Simulation summary

trigonal In2CS (P3m1), (11-20) surface plane, thickness t = 5.7 Å
functional: PBEsol
ionization energy: 4.77 eV

rock-salt silver chloride (Fm-3m), (001) surface plane, thickness t = 5.4 Å
functional: r²SCAN
surface energy per unit area: 0.21 J m⁻²

RhBi, (10-10) film, about 7 Å thick, with Mg for the outermost Bi
functional: PBE
computed band-gap energy: 0.00 eV

Cr2CN (P-3m1), (0001) surface, 8.1 Å film
functional: WC
electronic density of states near the Fermi level (within about 0.2 eV): 0.689 states/eV per atom
maximum site-projected spin moment: 0.000 μ_B

anti-NiAs-type niobium nitride, P atom occupying a N lattice site, 1 of 18 replaced
functional: PBEsol
substitution energy: 3.81 eV

rhombohedral ScZnAlO4 (R3m), (11-20) surface plane, thickness t = 8.0 Å
functional: PBE
ionization energy: 5.74 eV

trigonal In3P2As (P3m1), (11-20) surface plane, thickness t = 6.4 Å
functional: HSE06@PBE
computed band-gap energy: 1.21 eV

RuIr3O8 (Cmmm), F substituting for O (site 1 of 3), 12.5% F
functional: PBE
electronic density of states near the Fermi level (within about 0.4 eV): 0.473 states/eV per atom

hexagonal MgY2C2 (P-6m2), (11-20) surface plane, thickness t = 5.6 Å
functional: LDA
electron work function: 3.54 eV

CoCu (P4/mmm)
functional: PBEsol
electronic density of states near the Fermi level (within about 0.4 eV): 1.060 states/eV per atom
spin polarisation near the Fermi level: -70.13 %
maximum site-projected spin moment: 1.762 μ_B

cubic CsKAgGaF6 (F-43m), Ba atom occupying a Cs lattice site, 1 of 4 replaced
functional: r²SCAN
remark: doubtful: the k-mesh, or the interpolation on it, may be too coarse
net spin magnetisation per cell: 0.113 μ_B
maximum site-projected spin moment: 0.007 μ_B

orthorhombic Cd2GaTaP4 (Pmm2)
functional: PBEsol
length of lattice vector a: 3.938 Å
unit cell dimension b: 8.004 Å
unit cell dimension c: 5.824 Å

monoclinic Bi2Sb2SeSTe4 (Cm)
functional: LAK
computed band-gap energy: 0.76 eV

rhombohedral InGaAsSb (R3m), (11-20) surface plane, thickness t = 6.6 Å
functional: PET-OMAD-S (machine-learned potential)
surface energy per unit area: 0.41 J m⁻²

rhombohedral Bi4Te5Se (R3m)
functional: GFN1-xTB (tight binding)
volume: 29.9 Å^3/atom

Mg4SnSiO8 (F-43m)
functional: PBE0@PBE
computed max. energy gap near E_F: 5.769 eV
computed gap between the highest occupied and lowest unoccupied levels: 5.769 eV